Calculated properties

RPBE on rescaled r2SCAN geometries gives brittle cleavage along a (111) sheet of Sn solutes occupying Cu lattice sites in Cu (Fm-3m, #225) (Γ_Sn = 2.01 nm⁻² (1 per 9 primitive 2D cells), cell charge q = 0, cleaved between atomic planes spaced by 2.06 Å) (remark: the same calculation in r2SCAN missed its lab check) an E_seg per Sn atom (bulk → relaxed cleavage surface, negative values weaken cohesion) of -1.19 eV and a relative change in relaxed work of separation with respect to the pure crystal of -16.4 %.